Within harmonic transition-state theory on RPBE//rev-vdW-DF2, the reaction CH3CH(CH3)OH* → CH3CH(CH3)O* + H* on Ru(0001) precovered with 1.3 dmbd per nm² (1.59 nm² cell, dmbd: 2,3-dimethylbutadiene) (remark: any barrier to entering the layer is left out; may be too fast, as any rise to the separated fragments isn't counted) is found to have a log10 of the probability of reaction per impinging gas molecule at 300 °C, provided the layer does not block it of -9.4.
the dissociation of adsorbed RhCl(CO)2 into adsorbed Rh(CO)2 and Cl on Al-precovered Rh(111) (11.9 Al atoms per nm²) (simulation cell of 1.01 nm² in the surface plane) was studied in harmonic transition-state theory on RPBE//rev-vdW-DF2 (remark: the search may have missed a lower arrangement of the layer; may be too fast, as any rise to the separated fragments isn't counted), where its log10 of the reactive sticking coefficient at 300 °C equals 0.0.
Within harmonic transition-state theory on rev-vdW-DF2, the elementary step HCOOH* → HCO* + OH* over Mo(110) in the presence of 1.7 preadsorbed C6H6 species per nm² (simulation cell of 1.75 nm² in the surface plane) (remark: this method missed its lab check on clean surfaces' barriers; any barrier to entering the layer is left out) is found to have a log10 of the probability of reaction per impinging gas molecule at 300 °C, provided the layer does not block it of 0.0.